Computed values

SevenNet-0+D3(BJ) (machine-learned potential) run on epsilon-tellurium(IV) iodide, (001)-plane biaxial strain: +2.4% finished: energy relative to the unstrained cell = 2.028 meV/atom, mean in-plane stress, positive in tension = 0.304 GPa
rigid-ion Morse (force field) run on Li10Zn4O9 [P42/nmc], +1% biaxial strain in the (001) plane finished: energy relative to the unstrained cell = 0.680 meV/atom, mean in-plane stress, positive in tension = 1.194 GPa